Calculated properties

| Compound | Symmetry | Method | Result |
|---|---|---|---|
| Nb₂VMn₃ | P4/mmm | SOGGA | density of states within about 0.2 eV of the Fermi level 0.368 states/eV per atom; shear modulus (Hill average) 104.8 GPa; Young's modulus (Hill average) 275.7 GPa; elastic constant C11 478.0 GPa; elastic constant C12 127.7 GPa; elastic constant C13 139.1 GPa |
| ZrNb₂Si₂C₅ | P3m1 | DFT-PBEsol | density of states within about 0.2 eV of the Fermi level 0.341 states/eV per atom |